Calculated properties

formula, symmetry, system, method, remark, formation enthalpy [eV]
scandium aluminum nitride Sc2Al3N5, Imm2, "V_Al⁰ (site 1 of 2), 50-atom supercell, elemental reference states", r2SCAN+D3(BJ)-ATM, -, 9.27
As1 Ga3 In1 P3, R3m, "P_Ga⁰ (site 2 of 3), 32-atom supercell, elemental reference states", PET-OMAD-S (machine-learned potential), -, 2.08
Ba3HfTi2O9, P-3m1, "neutral Ba vacancy (site 2 of 2), 30-atom cell, from the pure elements", MACE-MPA-0 (machine-learned potential), -, 7.88
indium gallium aluminum phosphide In4Ga2AlP7, R3m, "Al_Ga⁰ (site 1 of 2), 42-atom supercell, elemental reference states", AM05, doubtful: it includes the strain energy of another functional's geometry, -0.29
titanium tantalum aluminum carbide Ti5TaAl2C4, P-3m1, "V_Ta⁰, 48-atom supercell, elemental reference states", GAM, doubtful: it includes the strain energy of another functional's geometry, 5.88
Pb2CdSn3S6, P-1, "neutral Sn interstitial, 36-atom cell, from the pure elements", DFT (r2SCAN), doubtful: it includes the strain energy of another functional's geometry, 3.26
titanium tin bismuth nitride Ti4SnBiN2, P-6m2, "V_N⁰, 32-atom supercell, elemental reference states", r2SCAN+rVV10, -, 4.61
Ge4 S2 Se1 Te1, R3m, "Ge_S⁰ (site 1 of 2), 32-atom supercell, elemental reference states", PET-MAD-S 1.6 (machine-learned potential), -, 1.56
Si4GeSn3, Amm2, "neutral Si vacancy (site 1 of 3), 32-atom cell, from the pure elements", hybrid DFT (HSE06), doubtful: it includes the strain energy of another functional's geometry, 1.73
In8 P3 Sb5, R3m, "V_P⁰ (site 2 of 3), 48-atom supercell, elemental reference states", DFT (PBEsol), doubtful: it relaxed to a cell whose proportions differ from the given one's by over 8%, 1.75
Y-Sc-Zn compound YSc3Zn8, P3m1, "V_Zn⁰ (site 4 of 4), 36-atom supercell, elemental reference states", DFT (PBEsol), -, 1.53
Nb-W compound Nb5W, Cmmm, "V_Nb⁰ (next to 8 Nb), 24-atom supercell, W-rich conditions", hybrid DFT (HSE06), doubtful: it includes the strain energy of another functional's geometry, 3.14